At the r2SCAN meta-GGA level, Sr2AgIn3 in P3m1, #156 shows a compression modulus of 37 GPa.